1. Sc$_2$TiBiO$_6$ (R3): PBEsol lattice constant a 5.454 Å, lattice constant c 14.33 Å, density 5.974 g/cm³, mean distance to the nearest neighbour 2.038 Å, shortest distance from Bi to its first shell of neighbours 2.289 Å, longest distance from Bi to its first shell of neighbours 2.289 Å
2. CdSn3O4 (Pmm2): r2SCAN+D3(BJ) lattice constant a 3.759 Å, lattice constant b 7.688 Å, lattice constant c 4.652 Å, density 6.578 g/cm³, mean distance to the nearest neighbour 2.172 Å, shortest distance from Cd to its first shell of neighbours 2.216 Å